When the reaction MoCl5 → MoCl4* + Cl* at a full inhibitor layer of butylphosphonic acid (bound by BuPO3H2 → PC4H10O3* + H*; 2.8 per nm²), less one molecule per cell, on OH-terminated wz-CoO(0001), 5.7 bridge-bonded OH per nm², a model for cobalt's native oxide (1.40 nm² slab cell, gas phase at 10 Pa) is calculated with transition-state theory on rev-vdW-DF2//r2SCAN+rVV10 (remark: not checked against measurements; a surface atom is drawn up, over an unknown barrier; from a constrained structure, not a true saddle; in the adsorbed product the ligand only bridges to the surface; its electronic state is in doubt; this method nearly closes the oxide's gap; with estimated vibrations), the log10(k_rev/s⁻¹) at 400 °C is 8.5. When the reaction [C6H5FN]* + HfCl4 → Cl* + [C6H5FN]HfCl3 at a full inhibitor layer of FC6H4NH2 (bound by FC6H4NH2 + OH* → C6H5NF* + H2O; 3.3 per nm²) on amorphous HfO2 with 6.7 OH per nm² (1.19 nm² cell) is calculated with rev-vdW-DF2//r2SCAN+rVV10 (remark: not checked against measurements; in the adsorbed product the ligand only bridges to the surface; one patch of a glass that a learned potential made), the reaction energy from the separated reactants to the adsorbed products is -0.33 eV. We ran rev-vdW-DF2//r2SCAN+rVV10 on the reaction HfCl4 → HfCl3* + Cl* at a full inhibitor layer of butylsilane (bound by SiH3(nBu) → SiC4H11* + ½ H2; 4.7 per nm²) on W(110) (clean surface) (1.48 nm² of surface per supercell) (remark: not checked against measurements; from a constrained structure, not a true saddle; other bonds change too; the top may be a constrained point on the way into the layer) and found that its E_TS relative to the separated reactants is 1.25 eV and its shift of the transition-state energy by the inhibitor, inhibited less uninhibited surface, each at its best site is 3.87 eV. We ran transition-state theory on optB88-vdW//r2SCAN+rVV10 on the reaction O-H* + Ru(EtCp)(dmpd) → O-Ru(EtCp)* + Hdmpd (Ru(EtCp)(dmpd) = (2,4-dimethylpentadienyl)(ethylcyclopentadienyl)ruthenium) on amorphous MoO3 with 4.1 OH per nm² (a model of molybdenum's native oxide) (1.46 nm² cell, gas at 10 Pa) (remark: r2SCAN+rVV10 missed its lab check on sticking probabilities; an upper limit; from a constrained structure, not a true saddle; one patch of a glass that a learned potential made; with estimated vibrations) and found that its log10 of the reactive sticking coefficient at 250 °C is -1.0. When H2 adsorbed on a full inhibitor layer of butanoic acid (bound by nPrCOOH + OH* → C4H7O2* + H2O; 4.5 per nm²) on amorphous Al2O3 with 7.2 OH per nm² (1.11 nm² cell) is calculated with r2SCAN+rVV10 (remark: one patch of a glass that a learned potential made; the reference surface relaxed to a lower form; the slab has a lower form), the nearest-neighbour distance from the molecule's H to surface O is 2.48 angstrom and the net Bader charge of the adsorbed molecule is 0.00 e. We ran r2SCAN+rVV10 on the reaction HfCp(NMe2)3 → Hf(C5H5)(NMe2)2* + NMe2* (HfCp(NMe2)3 = (cyclopentadienyl)tris(dimethylamido)hafnium) at a full inhibitor layer of octylphosphonic acid (bound by OctPO3H2 → PC8H18O3* + ½ H2; 5.4 per nm²), less one molecule per cell, on Cu(111) (clean surface) (1.48 nm² of surface per supercell) (remark: not checked against measurements; a surface atom is drawn up, over an unknown barrier; from a constrained structure, not a true saddle; the inhibitors move aside, over an unknown barrier; the reference layer relaxed to a lower form) and found that its E_TS relative to the separated reactants is 4.42 eV, its E_a from the adsorbed state is 5.02 eV and its shift of the transition-state energy by the inhibitor, inhibited less uninhibited surface, each at its best site is 5.19 eV. We ran r2SCAN+rVV10 on the reaction N-H* + HfCp(NMe2)3 → N-Hf(C5H5)(NMe2)2* + HNMe2 (HfCp(NMe2)3 = (cyclopentadienyl)tris(dimethylamido)hafnium) on Cl- and NH-capped β-Si3N4(0001) (6.0 and 6.0 sites/nm², respectively) (1.50 nm² of surface per supercell) (remark: an unconfirmed saddle) and found that its lower limit of the transition-state imaginary frequency is 1538 cm⁻¹. When MoCl5 adsorbed on a full inhibitor layer of 1,3-diisopropylimidazol-2-ylidene (bound by IiPr → C9H15N2* + ½ H2; 2.0 per nm²) on Mo(110) (clean surface) (1.54 nm² of surface per supercell) is calculated with r2SCAN+rVV10 (remark: not checked against measurements; the adsorbed precursor is ionized, so this holds only at about one per cell; the reference layer relaxed to a lower form), the energy change on adsorption of the intact molecule (negative if bound) is -2.66 eV.